Relaxed structures from a DFT study of these cases:
- MoO2Cl2 adsorbed on a full inhibitor layer of trimethoxy(propyl)silane (bound by Si(nPr)(OMe)3 → SiC6H15O3* + ½ H2; 1.4 per nm²) on bare Co(0001)
- the reaction MoO2Cl2 → MoO2Cl* + Cl* at a full inhibitor layer of trimethoxy(propyl)silane (bound by Si(nPr)(OMe)3 → SiC6H15O3* + ½ H2; 1.4 per nm²) on bare Co(0001)
- the reaction MoO2Cl2 → MoOCl2* + O* at a full inhibitor layer of trimethoxy(propyl)silane (bound by Si(nPr)(OMe)3 → SiC6H15O3* + ½ H2; 1.4 per nm²) on bare Co(0001)
- the reaction Co-[C3H9O3Si]* + MoO2Cl2 → Co-MoOCl2(O[C3H9O3Si])* at a full inhibitor layer of trimethoxy(propyl)silane (bound by Si(nPr)(OMe)3 → SiC6H15O3* + ½ H2; 1.4 per nm²) on bare Co(0001)
- MoO2Cl2 adsorbed on a full inhibitor layer of trimethoxy(propyl)silane (bound by Si(nPr)(OMe)3 → SiC6H15O3* + ½ H2; 1.4 per nm²), less one molecule per cell, on bare Co(0001)
- the reaction MoO2Cl2 → MoOCl2* + O* at a full inhibitor layer of trimethoxy(propyl)silane (bound by Si(nPr)(OMe)3 → SiC6H15O3* + ½ H2; 1.4 per nm²), less one molecule per cell, on bare Co(0001)
- the reaction MoO2Cl2 → MoO2Cl* + Cl* at a full inhibitor layer of trimethoxy(propyl)silane (bound by Si(nPr)(OMe)3 → SiC6H15O3* + ½ H2; 1.4 per nm²), less one molecule per cell, on bare Co(0001)
- the reaction [C3H9O3Si]* + MoO2Cl2 → Cl* + [C3H9O3Si]MoO2Cl* at a full inhibitor layer of trimethoxy(propyl)silane (bound by Si(nPr)(OMe)3 → SiC6H15O3* + ½ H2; 1.4 per nm²), less one molecule per cell, on bare Co(0001)

They can include metastable forms and reference structures, such as a clean host or a free molecule. Learned potentials proposed many of the starting structures, and made any amorphous part.

A slab (C12Cl2Co112H30MoO8Si2, net moment 199.1 μB), relaxed in r2SCAN+rVV10 with the first 56 atoms held:
167
Lattice="13.0347 0 0 -6.5174 11.2884 0 0 0 25" pbc="T T F"
Co 3.724 0.537 6
Co 10.242 0.537 6
Co -0.466 1.344 6
Co 6.052 1.344 6
Co 1.862 2.15 6
Co 8.38 2.15 6
Co 4.19 2.957 6
Co 10.707 2.957 6
Co 0 3.763 6
Co 6.517 3.763 6
Co 2.328 4.569 6
Co 8.845 4.569 6
Co -1.862 5.375 6
Co 4.655 5.375 6
Co 0.465 6.182 6
Co 6.983 6.182 6
Co -3.724 6.988 6
Co 2.793 6.988 6
Co -1.397 7.794 6
Co 5.121 7.794 6
Co 0.931 8.601 6
Co 7.448 8.601 6
Co -3.259 9.407 6
Co 3.259 9.407 6
Co -0.931 10.213 6
Co 5.586 10.213 6
Co -5.121 11.02 6
Co 1.397 11.02 6
Co 5.121 0.269 8.001
Co 11.638 0.269 8.001
Co 0.931 1.075 8.001
Co 7.448 1.075 8.001
Co 3.259 1.881 8.001
Co 9.776 1.881 8.001
Co -0.931 2.688 8.001
Co 5.586 2.688 8.001
Co 1.397 3.494 8.001
Co 7.914 3.494 8.001
Co 3.724 4.3 8.001
Co 10.242 4.3 8.001
Co -0.465 5.107 8.001
Co 6.052 5.107 8.001
Co 1.862 5.913 8.001
Co 8.38 5.913 8.001
Co -2.328 6.719 8.001
Co 4.19 6.719 8.001
Co 0 7.526 8.001
Co 6.517 7.526 8.001
Co -4.19 8.332 8.001
Co 2.328 8.332 8.001
Co -1.862 9.138 8.001
Co 4.655 9.138 8.001
Co 0.466 9.945 8.001
Co 6.983 9.945 8.001
Co -3.724 10.751 8.001
Co 2.793 10.751 8.001
Co 10.258 0.566 10.024
Co 6.052 1.348 10.03
Co 0.013 3.774 10.036
Co 6.538 3.768 10.045
Co 0.938 8.6 10.043
Co -3.264 9.391 10.02
Co 3.261 9.397 10.033
Co -0.942 10.213 10.027
Co 5.604 10.208 10.034
Co 1.397 11.023 10.012
Co 3.723 0.57 10.055
Co -0.43 1.362 10.054
Co 1.876 2.145 10.111
Co 8.394 2.167 10.075
Co 4.173 2.975 10.052
Co 10.701 2.979 10.081
Co 2.32 4.594 10.077
Co 8.86 4.555 10.129
Co -1.88 5.375 10.096
Co 4.655 5.398 10.06
Co 0.491 6.179 10.051
Co 7.013 6.193 10.058
Co -3.71 6.996 10.094
Co 2.793 6.994 10.13
Co -1.391 7.775 10.064
Co 5.129 7.775 10.069
Co 7.457 8.608 10.089
Co -5.129 11.039 10.082
Co 11.653 0.267 11.908
Co 7.432 1.053 11.922
Co -0.928 2.715 11.947
Co 5.59 2.688 11.923
Co -0.457 5.1 11.936
Co 6.049 5.113 11.928
Co 0.016 7.521 11.945
Co 4.649 9.158 11.922
Co 0.441 9.967 11.921
Co -3.671 10.716 11.931
Co 2.797 10.77 11.878
Co 5.142 0.256 11.961
Co 9.788 1.836 12.021
Co 1.39 3.489 12.033
Co 3.726 4.308 11.978
Co 8.407 5.922 12.002
Co 6.511 7.497 12.018
Co -4.164 8.367 12.047
Co 2.309 8.416 12.029
Co -1.86 9.151 11.951
Co 6.965 9.947 12.029
Co 0.912 1.062 12.124
Co 3.321 1.899 12.072
Co 7.856 3.47 12.061
Co -2.301 6.733 12.117
Co 4.203 6.746 12.076
Co 1.823 5.957 12.225
Co 10.276 4.274 12.284
C 2.293 4.568 13.45
C -3.238 5.654 13.526
H 3.394 4.479 13.746
H 8.741 5.779 13.901
Cl 7.367 8.588 13.927
O 3.637 1.762 14.038
H -1.805 7.207 14.039
Mo 2.652 0.297 14.062
O 9.62 1.557 14.127
Si 2.226 7.044 14.135
O 0.963 0.8 14.169
Si 9.597 3.261 14.162
O 7.94 3.534 14.235
O 2.318 8.749 14.234
H 1.255 10.513 14.241
H 1.181 2.945 14.335
C -2.301 6.314 14.527
O 3.821 6.683 14.499
H 11.542 0.891 14.639
C 1.519 3.958 14.613
H 3.733 10.96 14.625
H -1.454 5.657 14.733
H 0.31 9.093 14.745
H 7.046 1.747 14.838
H 0.613 4.544 14.762
C 1.294 9.569 14.799
C 10.489 0.707 14.881
H 6.028 3.203 14.885
C 7.031 2.815 15.074
O 1.171 6.702 15.354
H 5.631 6.909 15.413
H 4.63 8.376 15.408
H -0.906 3.064 15.477
C 4.615 7.288 15.514
H -3.778 7.481 15.597
O 10.114 3.588 15.69
Cl -2.916 10.22 15.662
H 3.163 3.192 15.801
C -2.968 6.785 15.811
H 1.536 9.789 15.843
H 10.32 0.87 15.948
C 2.303 3.85 15.921
H 7.303 2.969 16.12
C -1.612 3.456 16.215
H 2.663 4.83 16.236
H -3.373 5.923 16.343
H 4.23 7.02 16.503
H -2.252 7.298 16.456
H -1.253 4.433 16.554
H 1.668 3.443 16.712
C 1.2 7.144 16.699
H 0.281 7.693 16.921
H 2.051 7.799 16.908
H 11.402 2.777 17.071
H 1.259 6.277 17.362

A slab (C12Cl2Co112H30MoO8Si2, net moment 198.9 μB), relaxed in r2SCAN+rVV10 with the first 56 atoms held:
167
Lattice="13.0347 0 0 -6.5174 11.2884 0 0 0 25" pbc="T T F"
Co 3.724 0.537 6
Co 10.242 0.537 6
Co -0.466 1.344 6
Co 6.052 1.344 6
Co 1.862 2.15 6
Co 8.38 2.15 6
Co 4.19 2.957 6
Co 10.707 2.957 6
Co 0 3.763 6
Co 6.517 3.763 6
Co 2.328 4.569 6
Co 8.845 4.569 6
Co -1.862 5.375 6
Co 4.655 5.375 6
Co 0.465 6.182 6
Co 6.983 6.182 6
Co -3.724 6.988 6
Co 2.793 6.988 6
Co -1.397 7.794 6
Co 5.121 7.794 6
Co 0.931 8.601 6
Co 7.448 8.601 6
Co -3.259 9.407 6
Co 3.259 9.407 6
Co -0.931 10.213 6
Co 5.586 10.213 6
Co -5.121 11.02 6
Co 1.397 11.02 6
Co 5.121 0.269 8.001
Co 11.638 0.269 8.001
Co 0.931 1.075 8.001
Co 7.448 1.075 8.001
Co 3.259 1.881 8.001
Co 9.776 1.881 8.001
Co -0.931 2.688 8.001
Co 5.586 2.688 8.001
Co 1.397 3.494 8.001
Co 7.914 3.494 8.001
Co 3.724 4.3 8.001
Co 10.242 4.3 8.001
Co -0.465 5.107 8.001
Co 6.052 5.107 8.001
Co 1.862 5.913 8.001
Co 8.38 5.913 8.001
Co -2.328 6.719 8.001
Co 4.19 6.719 8.001
Co 0 7.526 8.001
Co 6.517 7.526 8.001
Co -4.19 8.332 8.001
Co 2.328 8.332 8.001
Co -1.862 9.138 8.001
Co 4.655 9.138 8.001
Co 0.466 9.945 8.001
Co 6.983 9.945 8.001
Co -3.724 10.751 8.001
Co 2.793 10.751 8.001
Co 10.25 0.566 10.028
Co -0.449 1.365 10.038
Co 6.058 1.359 10.005
Co 6.546 3.774 10.043
Co 7.01 6.188 10.031
Co 7.454 8.63 10.05
Co -3.238 9.402 10.024
Co 3.258 9.4 10.031
Co -0.93 10.196 10.048
Co 5.6 10.214 10.045
Co -5.151 11.037 10.05
Co 1.383 11.013 10.031
Co 3.715 0.566 10.061
Co 1.879 2.163 10.117
Co 8.402 2.175 10.064
Co 4.173 2.968 10.066
Co 10.704 2.991 10.09
Co 0.028 3.772 10.053
Co 2.32 4.594 10.099
Co 8.864 4.562 10.139
Co -1.872 5.372 10.082
Co 4.655 5.39 10.061
Co 0.497 6.186 10.058
Co -3.711 6.986 10.06
Co 2.795 6.994 10.142
Co -1.389 7.791 10.074
Co 5.115 7.778 10.05
Co 0.937 8.606 10.074
Co 5.179 0.29 11.916
Co 11.648 0.268 11.915
Co 7.467 1.082 11.899
Co -0.926 2.712 11.943
Co 5.602 2.699 11.912
Co -0.473 5.12 11.937
Co 6.059 5.109 11.924
Co 6.544 7.551 11.931
Co 4.669 9.156 11.921
Co -3.751 10.691 11.9
Co 2.794 10.769 11.887
Co 0.925 1.065 12.025
Co 9.807 1.851 12.028
Co 3.719 4.286 11.99
Co 8.364 5.962 12.007
Co 0.007 7.498 11.959
Co -4.18 8.349 11.958
Co 2.318 8.412 12.037
Co -1.87 9.135 12.048
Co 0.468 9.962 12.032
Co 3.33 1.866 12.116
Co 1.391 3.472 12.095
Co 7.885 3.472 12.074
Co -2.321 6.728 12.069
Co 4.25 6.73 12.07
Co 6.974 9.929 12.088
Co 1.838 5.958 12.249
Co 10.28 4.321 12.305
C 2.271 4.59 13.532
C 9.69 5.737 13.484
O -1.059 10.421 13.493
H 8.55 5.734 13.706
H 0.784 3.027 13.866
H 3.293 4.419 13.954
Mo -2.759 11.112 14.009
O 3.808 1.57 14.106
O 2.491 8.588 14.137
O 9.757 1.533 14.245
Si 9.687 3.238 14.163
Si 2.506 6.889 14.17
Cl -5.372 11.132 14.163
O 8.014 3.453 14.286
O 4.16 6.614 14.265
H 4.53 11.216 14.265
C 1.249 3.91 14.428
H -2.302 7.365 14.449
H 0.388 4.567 14.578
C -2.759 6.4 14.729
H 2.055 10.497 14.731
C 10.873 0.856 14.825
H 11.782 1.463 14.789
H 7.207 1.585 14.771
H 6.083 2.965 14.763
H 5.024 8.411 14.882
H 0.712 9.357 14.928
C 7.093 2.644 15.025
H 6.05 6.961 14.957
C 1.795 9.475 15.017
H -1.949 5.78 15.109
C 5.042 7.344 15.122
H -0.06 7.032 15.259
H 8.491 7.379 15.459
H 2.57 2.654 15.598
O 10.439 3.66 15.566
O 1.936 6.569 15.682
C 1.756 3.36 15.754
C -3.81 6.647 15.805
H 10.651 0.6 15.864
H 8.701 5.717 16.04
H 2.11 9.283 16.045
Cl -2.802 9.85 15.98
H 7.251 2.785 16.097
C 0.587 6.732 16.09
H 4.749 7.189 16.163
H 0.952 2.847 16.286
H 2.118 4.185 16.371
H 0.214 5.787 16.496
H -3.358 7.041 16.716
H 9.508 2.271 16.828
C 10.091 3.196 16.86
H 0.526 7.497 16.868
H 11.007 3.008 17.424
H 9.507 3.958 17.383

A slab (C12Cl2Co112H30MoO8Si2, net moment 199.8 μB), relaxed in r2SCAN+rVV10 with the first 56 atoms held:
167
Lattice="13.0347 0 0 -6.5174 11.2884 0 0 0 25" pbc="T T F"
Co 3.724 0.537 6
Co 10.242 0.537 6
Co -0.466 1.344 6
Co 6.052 1.344 6
Co 1.862 2.15 6
Co 8.38 2.15 6
Co 4.19 2.957 6
Co 10.707 2.957 6
Co 0 3.763 6
Co 6.517 3.763 6
Co 2.328 4.569 6
Co 8.845 4.569 6
Co -1.862 5.375 6
Co 4.655 5.375 6
Co 0.465 6.182 6
Co 6.983 6.182 6
Co -3.724 6.988 6
Co 2.793 6.988 6
Co -1.397 7.794 6
Co 5.121 7.794 6
Co 0.931 8.601 6
Co 7.448 8.601 6
Co -3.259 9.407 6
Co 3.259 9.407 6
Co -0.931 10.213 6
Co 5.586 10.213 6
Co -5.121 11.02 6
Co 1.397 11.02 6
Co 5.121 0.269 8.001
Co 11.638 0.269 8.001
Co 0.931 1.075 8.001
Co 7.448 1.075 8.001
Co 3.259 1.881 8.001
Co 9.776 1.881 8.001
Co -0.931 2.688 8.001
Co 5.586 2.688 8.001
Co 1.397 3.494 8.001
Co 7.914 3.494 8.001
Co 3.724 4.3 8.001
Co 10.242 4.3 8.001
Co -0.465 5.107 8.001
Co 6.052 5.107 8.001
Co 1.862 5.913 8.001
Co 8.38 5.913 8.001
Co -2.328 6.719 8.001
Co 4.19 6.719 8.001
Co 0 7.526 8.001
Co 6.517 7.526 8.001
Co -4.19 8.332 8.001
Co 2.328 8.332 8.001
Co -1.862 9.138 8.001
Co 4.655 9.138 8.001
Co 0.466 9.945 8.001
Co 6.983 9.945 8.001
Co -3.724 10.751 8.001
Co 2.793 10.751 8.001
Co -0.469 1.349 10.04
Co 6.026 1.329 10.027
Co 4.186 2.977 10.032
Co 0.491 6.178 10.04
Co 7.003 6.194 10.034
Co 0.946 8.596 10.048
Co 7.454 8.62 10.034
Co -3.265 9.418 10.035
Co -0.938 10.229 10.047
Co 5.588 10.226 10.034
Co -5.116 11.039 10.046
Co 3.735 0.543 10.061
Co 10.221 0.552 10.107
Co 1.863 2.182 10.075
Co 8.399 2.173 10.09
Co 10.708 2.963 10.073
Co 0.032 3.767 10.074
Co 6.542 3.758 10.054
Co 2.335 4.583 10.074
Co 8.833 4.561 10.104
Co -1.862 5.39 10.067
Co 4.657 5.396 10.057
Co -3.706 6.988 10.093
Co 2.816 7.007 10.106
Co -1.413 7.779 10.063
Co 5.118 7.797 10.054
Co 3.247 9.424 10.1
Co 1.429 11.014 10.054
Co 7.413 1.07 11.893
Co 3.266 1.855 11.945
Co 5.559 2.694 11.918
Co -0.453 5.112 11.943
Co 6.068 5.12 11.922
Co -0.02 7.508 11.915
Co 6.565 7.548 11.932
Co -1.877 9.145 11.937
Co 4.677 9.17 11.942
Co 0.445 9.936 11.914
Co 11.663 0.27 11.959
Co 0.946 1.075 11.961
Co -0.909 2.696 11.954
Co 3.753 4.294 11.983
Co 10.254 4.344 11.998
Co 1.871 5.892 12.021
Co 8.377 5.935 12.018
Co 4.261 6.758 12.048
Co -4.197 8.387 11.956
Co 6.994 9.96 11.967
Co -3.717 10.762 11.972
Co 5.133 0.267 12.112
Co 9.834 1.922 12.102
Co 1.412 3.502 12.142
Co 7.852 3.475 12.123
Co 2.295 8.299 12.066
Co -2.347 6.709 12.189
Co 2.798 10.72 12.151
C 2.498 4.789 13.72
C 9.739 5.433 13.7
H 3.576 4.445 13.827
H -1.915 7.254 13.821
H 1.011 3.086 13.868
H 8.651 5.689 13.865
Mo 8.331 1.003 14.131
O 9.901 2.127 14.098
O 2.565 10.71 14.105
O 7.927 3.391 14.2
O 4.344 6.772 14.244
Cl 5.882 0.549 14.323
O 1.964 7.836 14.284
H 0.093 8.699 14.33
H 5.896 3.646 14.452
C 1.658 3.775 14.51
C -2.5 6.5 14.476
H 6.055 7.866 14.527
Si 2.761 6.413 14.6
Si 9.81 3.749 14.68
H 3.252 2.339 14.771
H -4.127 7.888 14.784
H 4.546 8.783 14.781
C 6.832 3.95 14.934
H 6.888 5.044 14.926
C 5.043 7.819 14.935
H -0.564 1.925 15.033
O -1.548 3.756 14.985
H -1.684 6.02 15.02
C 0.856 8.358 15.037
H 0.891 4.298 15.084
C 2.505 2.859 15.38
C -3.366 7.369 15.376
H 1.192 9.21 15.627
C -1.034 2.647 15.712
H 0.43 7.586 15.682
H 1.896 2.101 15.875
H -2.77 8.126 15.891
H 6.86 3.586 15.96
H 5.092 7.582 16
H 3.027 3.442 16.142
H -3.87 6.749 16.121
O 9.234 4.038 16.196
O 2.548 6.099 16.184
H 11.221 2.113 16.265
H -0.289 3.002 16.429
Cl 8.11 1.082 16.521
H 2.828 8.028 16.965
H -2.084 4.64 17.213
C 2.649 6.998 17.284
C 9.943 4.255 17.394
H 3.47 6.679 17.928
H 1.72 6.967 17.856
H 10.015 3.321 17.959
H 9.389 4.98 17.995

A slab (C12Cl2Co112H30MoO8Si2, net moment 199.6 μB), relaxed in r2SCAN+rVV10 with the first 56 atoms held:
167
Lattice="13.0347 0 0 -6.5174 11.2884 0 0 0 25" pbc="T T F"
Co 3.724 0.537 6
Co 10.242 0.537 6
Co -0.466 1.344 6
Co 6.052 1.344 6
Co 1.862 2.15 6
Co 8.38 2.15 6
Co 4.19 2.957 6
Co 10.707 2.957 6
Co 0 3.763 6
Co 6.517 3.763 6
Co 2.328 4.569 6
Co 8.845 4.569 6
Co -1.862 5.375 6
Co 4.655 5.375 6
Co 0.465 6.182 6
Co 6.983 6.182 6
Co -3.724 6.988 6
Co 2.793 6.988 6
Co -1.397 7.794 6
Co 5.121 7.794 6
Co 0.931 8.601 6
Co 7.448 8.601 6
Co -3.259 9.407 6
Co 3.259 9.407 6
Co -0.931 10.213 6
Co 5.586 10.213 6
Co -5.121 11.02 6
Co 1.397 11.02 6
Co 5.121 0.269 8.001
Co 11.638 0.269 8.001
Co 0.931 1.075 8.001
Co 7.448 1.075 8.001
Co 3.259 1.881 8.001
Co 9.776 1.881 8.001
Co -0.931 2.688 8.001
Co 5.586 2.688 8.001
Co 1.397 3.494 8.001
Co 7.914 3.494 8.001
Co 3.724 4.3 8.001
Co 10.242 4.3 8.001
Co -0.465 5.107 8.001
Co 6.052 5.107 8.001
Co 1.862 5.913 8.001
Co 8.38 5.913 8.001
Co -2.328 6.719 8.001
Co 4.19 6.719 8.001
Co 0 7.526 8.001
Co 6.517 7.526 8.001
Co -4.19 8.332 8.001
Co 2.328 8.332 8.001
Co -1.862 9.138 8.001
Co 4.655 9.138 8.001
Co 0.466 9.945 8.001
Co 6.983 9.945 8.001
Co -3.724 10.751 8.001
Co 2.793 10.751 8.001
Co 10.242 0.557 10.039
Co -0.458 1.363 10.043
Co 6.061 1.355 10.012
Co 6.55 3.769 10.045
Co 0.489 6.182 10.038
Co 7.012 6.186 10.03
Co 5.119 7.779 10.044
Co 7.457 8.637 10.042
Co -3.239 9.408 10.021
Co 3.254 9.394 10.043
Co -0.927 10.198 10.048
Co 5.596 10.213 10.045
Co 1.385 11.014 10.039
Co 3.72 0.568 10.059
Co 1.882 2.167 10.137
Co 8.403 2.173 10.071
Co 4.18 2.964 10.077
Co 10.704 2.988 10.092
Co 0.039 3.769 10.069
Co 2.338 4.584 10.081
Co 8.865 4.563 10.144
Co -1.871 5.371 10.081
Co 4.656 5.385 10.065
Co -3.714 6.987 10.059
Co 2.81 7.002 10.126
Co -1.395 7.801 10.059
Co 0.954 8.609 10.092
Co -5.157 11.048 10.051
Co 5.182 0.288 11.924
Co 11.636 0.258 11.917
Co 7.469 1.074 11.91
Co 5.599 2.702 11.922
Co -0.491 5.124 11.944
Co 6.066 5.109 11.925
Co -0.022 7.493 11.927
Co 6.55 7.56 11.915
Co 4.652 9.152 11.927
Co -3.759 10.701 11.89
Co 2.784 10.718 11.92
Co 0.912 1.086 12.043
Co 9.801 1.833 12.033
Co -0.932 2.711 11.957
Co 3.728 4.3 12.013
Co 1.869 5.889 12.047
Co 8.367 5.966 12.018
Co 4.257 6.734 12.05
Co -4.181 8.357 11.953
Co -1.877 9.142 12.046
Co 0.476 9.949 12.039
Co 3.321 1.871 12.119
Co 1.381 3.5 12.102
Co 7.887 3.472 12.078
Co -2.337 6.729 12.055
Co 2.297 8.313 12.118
Co 6.968 9.937 12.083
Co 10.275 4.323 12.3
C -3.316 5.743 13.495
O -1.092 10.418 13.503
H 8.581 5.754 13.722
H 0.859 3.163 13.904
C 2.335 4.835 13.856
H 3.302 4.286 14.008
Mo -2.796 11.114 14.006
O 3.759 1.571 14.12
O 9.71 1.527 14.226
Si 9.696 3.232 14.154
O 4.379 6.694 14.198
Cl -5.417 11.142 14.163
O 8.027 3.477 14.297
O 2.054 7.88 14.334
H 4.411 11.159 14.273
H -0.033 7.888 14.372
H -2.332 7.386 14.485
H 6.274 7.421 14.461
C 1.23 4.015 14.551
H 6.093 2.967 14.742
H 0.336 4.636 14.681
C -2.716 6.387 14.747
Si 2.809 6.431 14.665
C 10.758 0.787 14.851
H 11.691 1.357 14.889
H 7.255 1.624 14.879
C 5.293 7.514 14.934
H 4.985 8.563 14.902
C 0.815 8.268 14.954
H 0.766 9.356 14.964
C 7.103 2.693 15.056
H -1.856 5.803 15.074
O 10.494 3.633 15.536
H 8.522 7.256 15.576
H 2.492 2.705 15.72
H 10.456 0.513 15.865
C 1.62 3.343 15.864
C -3.735 6.547 15.87
H 5.355 7.161 15.965
H 0.752 7.875 15.97
Cl -2.877 9.822 15.962
H 7.22 2.912 16.121
H 8.826 5.59 16.098
H 0.797 2.718 16.221
O 2.738 6.264 16.29
H 1.85 4.09 16.623
H 9.439 2.381 16.846
C 10.22 3.148 16.84
H -3.264 6.937 16.774
H 3.015 8.269 16.832
H 11.131 2.716 17.262
C 2.907 7.274 17.275
H 9.899 3.978 17.474
H 3.795 7.053 17.869
H 2.037 7.277 17.935

A slab (C12Co112H30O6Si2, net moment 199.2 μB), relaxed in r2SCAN+rVV10 with the first 56 atoms held:
162
Lattice="13.0347 0 0 -6.5174 11.2884 0 0 0 25" pbc="T T F"
Co 3.724 0.537 6
Co 10.242 0.537 6
Co -0.466 1.344 6
Co 6.052 1.344 6
Co 1.862 2.15 6
Co 8.38 2.15 6
Co 4.19 2.957 6
Co 10.707 2.957 6
Co 0 3.763 6
Co 6.517 3.763 6
Co 2.328 4.569 6
Co 8.845 4.569 6
Co -1.862 5.375 6
Co 4.655 5.375 6
Co 0.465 6.182 6
Co 6.983 6.182 6
Co -3.724 6.988 6
Co 2.793 6.988 6
Co -1.397 7.794 6
Co 5.121 7.794 6
Co 0.931 8.601 6
Co 7.448 8.601 6
Co -3.259 9.407 6
Co 3.259 9.407 6
Co -0.931 10.213 6
Co 5.586 10.213 6
Co -5.121 11.02 6
Co 1.397 11.02 6
Co 5.121 0.269 8.001
Co 11.638 0.269 8.001
Co 0.931 1.075 8.001
Co 7.448 1.075 8.001
Co 3.259 1.881 8.001
Co 9.776 1.881 8.001
Co -0.931 2.688 8.001
Co 5.586 2.688 8.001
Co 1.397 3.494 8.001
Co 7.914 3.494 8.001
Co 3.724 4.3 8.001
Co 10.242 4.3 8.001
Co -0.465 5.107 8.001
Co 6.052 5.107 8.001
Co 1.862 5.913 8.001
Co 8.38 5.913 8.001
Co -2.328 6.719 8.001
Co 4.19 6.719 8.001
Co 0 7.526 8.001
Co 6.517 7.526 8.001
Co -4.19 8.332 8.001
Co 2.328 8.332 8.001
Co -1.862 9.138 8.001
Co 4.655 9.138 8.001
Co 0.466 9.945 8.001
Co 6.983 9.945 8.001
Co -3.724 10.751 8.001
Co 2.793 10.751 8.001
Co 3.727 0.545 10.044
Co 6.053 1.344 10.044
Co -0.46 1.354 10.03
Co 4.192 2.972 10.039
Co 7.004 6.185 10.045
Co 7.452 8.612 10.04
Co -3.256 9.416 10.049
Co 3.257 9.402 10.049
Co -0.931 10.215 10.038
Co 5.593 10.218 10.034
Co -5.113 11.025 10.048
Co 1.399 11.025 10.028
Co 10.248 0.567 10.05
Co 1.869 2.172 10.065
Co 8.393 2.166 10.09
Co 10.697 2.986 10.093
Co 0.023 3.765 10.059
Co 6.54 3.763 10.058
Co 2.327 4.585 10.102
Co 8.853 4.56 10.141
Co -1.876 5.379 10.091
Co 4.653 5.394 10.069
Co 0.499 6.179 10.053
Co -3.709 6.993 10.079
Co 2.796 6.991 10.146
Co -1.395 7.782 10.059
Co 5.116 7.782 10.062
Co 0.944 8.603 10.05
Co 11.668 0.263 11.941
Co 7.428 1.044 11.949
Co 0.934 1.052 11.946
Co -0.932 2.7 11.949
Co 5.572 2.669 11.945
Co -0.461 5.1 11.933
Co 6.059 5.101 11.936
Co 0.017 7.518 11.936
Co 6.537 7.544 11.946
Co 4.673 9.17 11.939
Co 0.439 9.966 11.941
Co 2.794 10.771 11.918
Co 5.114 0.271 11.979
Co 3.271 1.841 11.96
Co 3.746 4.254 11.997
Co 8.371 5.97 12.016
Co -4.197 8.39 11.968
Co 2.309 8.404 12.039
Co -1.858 9.17 11.958
Co 6.991 9.947 11.977
Co -3.723 10.755 11.982
Co 9.794 1.848 12.053
Co 1.4 3.447 12.108
Co 7.867 3.459 12.08
Co 4.236 6.742 12.08
Co -2.314 6.757 12.103
Co 1.826 5.92 12.227
Co 10.275 4.313 12.27
C 2.357 4.564 13.507
C 9.735 5.701 13.494
H 0.802 3.027 13.812
H -1.721 7.193 13.811
H 3.416 4.47 13.882
H 8.667 5.783 13.866
O 2.081 8.429 14.133
Si 9.691 3.361 14.18
Si 2.416 6.777 14.192
O 9.846 1.668 14.335
O 8.008 3.497 14.279
O 4.097 6.68 14.275
H 11.251 0.161 14.354
C 1.469 3.742 14.42
C -2.422 6.512 14.419
H 11.883 1.75 14.83
H 6.108 2.938 14.781
H 4.801 8.57 14.801
H 2.76 10.245 14.816
C 11.017 1.084 14.9
H 7.307 1.627 14.88
H 2.941 2.242 14.913
H 0.715 4.374 14.897
H -1.716 5.857 14.927
H -3.895 8.033 14.857
H 5.932 7.218 14.993
C 7.133 2.691 15.068
C 4.889 7.522 15.108
C 2.066 9.457 15.116
H 1.06 9.883 15.169
C 2.225 2.891 15.427
C -3.18 7.399 15.392
O 10.368 3.886 15.599
O 1.957 6.402 15.739
H 0.131 7.42 15.653
H -2.503 8.053 15.947
H 10.835 0.838 15.951
H 1.547 2.257 16.002
H 7.278 2.912 16.128
H 2.77 3.538 16.118
H -3.729 6.78 16.106
H 4.577 7.407 16.149
H 2.353 9.057 16.091
C 0.699 6.736 16.294
H 0.1 5.832 16.446
H 9.547 2.42 16.849
C 10.053 3.389 16.886
H 0.851 7.217 17.264
H 9.404 4.097 17.41
H 10.978 3.274 17.457
